Simulation summary

* amorphous Zr65Ga24Ti11 oxide: r2SCAN with HSE06's shift (remark: a learned potential made the glass) calculated Tauc gap energy E<sub>T</sub> 4.549 eV, index of refraction at 633 nm 2.150
* non-crystalline Si<sub>0.54</sub>Al<sub>0.46</sub>O<sub>0.87</sub>N<sub>0.6</sub>: r2SCAN with HSE06's shift (remark: a learned potential made the glass) calculated Tauc gap energy E<sub>T</sub> 5.201 eV, index of refraction at 633 nm 1.774
* non-crystalline Al<sub>2</sub>O<sub>3</sub>–MgO–HfO<sub>2</sub>–Y<sub>2</sub>O<sub>3</sub> (28.8 mol% Al<sub>2</sub>O<sub>3</sub>, 32.9 mol% MgO, 30.1 mol% HfO<sub>2</sub>, 8.2 mol% Y<sub>2</sub>O<sub>3</sub>): r2SCAN with HSE06's shift (remark: a learned potential made the glass) calculated Tauc gap energy E<sub>T</sub> 5.671 eV, index of refraction at 633 nm 1.838
* amorphous Si40Y32B28 oxide: r2SCAN with HSE06's shift (remark: a learned potential made the glass) calculated Tauc gap energy E<sub>T</sub> 6.496 eV, index of refraction at 633 nm 1.667